Simulation summary

At the r2SCAN+rVV10 with HSE06 band edges level, the BaS<sub>3</sub>(100) (P-42<sub>1</sub>m)/MoTe<sub>2</sub>(0001) (P6<sub>3</sub>/mmc) heterointerface shows a valence offset (film less substrate) of -0.678 eV and a conduction offset (film less substrate) of 0.565 eV.
At the r2SCAN+rVV10 with HSE06 band edges level, the SrSb<sub>2</sub>O<sub>6</sub>(11-20) (P-31m)/InSe(0001) (P-6m2) heterointerface shows a valence offset (film less substrate) of -2.89 eV and a conduction offset (film less substrate) of 0.864 eV.
At the r2SCAN+rVV10 with HSE06 band edges level, the SnO(001) (P4/nmm)/Si(100) (Fd-3m) heterointerface shows a valence offset (film less substrate) of 0.428 eV and a conduction offset (film less substrate) of -0.446 eV.
According to r2SCAN+rVV10 with HSE06 band edges, F-43m ZnS(100) on Pnma CaMnO3(010) has a valence offset (film less substrate) of 1.12 eV and a conduction offset (film less substrate) of 2.61 eV.
At the r2SCAN+rVV10 with HSE06 band edges level, the La<sub>2</sub>O<sub>3</sub>(0001) (P-3m1)/BaS<sub>3</sub>(101) (P-42<sub>1</sub>m) heterointerface shows a valence offset (film less substrate) of -0.762 eV and a conduction offset (film less substrate) of 2.06 eV.
According to r2SCAN+rVV10 with HSE06 band edges, R-3 MgTiO3(0001) on P63/mmc MoSe2(0001) has a valence offset (film less substrate) of -1.27 eV and a conduction offset (film less substrate) of 2.59 eV.
At the r2SCAN+rVV10 with HSE06 band edges level, the GaSb(110) (F-43m)/LiF(100) (Fm-3m) heterointerface, fit 2 shows a valence offset (film less substrate) of 4.87 eV and a conduction offset (film less substrate) of -6.36 eV.
At the r2SCAN+rVV10 with HSE06 band edges level, Fm-3m Rb2Se(111) on P63/mmc MoS2(0001) shows a valence offset (film less substrate) of 0.877 eV and a conduction offset (film less substrate) of 2.06 eV.
According to r2SCAN+rVV10 with HSE06 band edges, the NaScO<sub>2</sub>(10-14) (R-3m)/MgCl<sub>2</sub>(0001) (P-3m1) heterointerface, fit 2 has a valence offset (film less substrate) of 3.10 eV and a conduction offset (film less substrate) of 1.88 eV.
At the r2SCAN+rVV10 with HSE06 band edges level, the RuSb<sub>2</sub>(010) (Pnnm)/CdS(110) (F-43m) heterointerface shows a valence offset (film less substrate) of 1.18 eV and a conduction offset (film less substrate) of -0.411 eV.
At the r2SCAN+rVV10 with HSE06 band edges level, Pa-3 MgTe2(110) on Fm-3m NaCl(100) shows a valence offset (film less substrate) of 3.46 eV and a conduction offset (film less substrate) of -1.48 eV.
According to r2SCAN+rVV10 with HSE06 band edges, the Mg<sub>2</sub>Si(110) (Fm-3m)/Cu<sub>3</sub>TaSe<sub>4</sub>(110) (P-43m) heterointerface has a valence offset (film less substrate) of 1.26 eV and a conduction offset (film less substrate) of -0.595 eV.